Computed values

Within LMBJ, Sc2Ti2O7 [Fd-3m] is found to have a calculated band gap of 3.66 eV.
Pb₇S₅Se₂ [C2/m] (-1.5% biaxial strain in the (001) plane) was studied in DFT-r2SCAN, where its calculated smallest direct gap equals 0.597 eV.
NiCuO6 [R-3] was studied in DFT-r2SCAN, where its density equals 5.174 g/cm³, its mean distance to the nearest neighbour equals 1.831 Å, its lattice constant a equals 4.557 Å, its lattice constant c equals 11.68 Å and its mean distance from the O site to its 2 nearest neighbours equals 1.850 Å.
Within WC, Ag₆O₂ClBr [Cmmm] is found to have a shear modulus (Hill average) of 6.53 GPa, a Young's modulus (Hill average) of 19.09 GPa, a Poisson's ratio (Hill average) of 0.461, a longitudinal speed of sound in a polycrystal of 3.477 km/s, a transverse speed of sound in a polycrystal of 0.935 km/s and an elastic Debye temperature of 122.0 K.